First-principles data

Task: estimate the optB88-vdW//rev-vdW-DF2 result for Al/Ni-terminated NiAl(110) with adsorbed CH₃ (remark: the same calculation in rev-vdW-DF2 missed its lab check on binding energies).
Answer: harmonic free energy of adsorption at 10 Pa (200 °C) -0.36 eV, harmonic free energy of adsorption at 10 Pa (300 °C) -0.12 eV and harmonic free energy of adsorption at 10 Pa (400 °C) 0.12 eV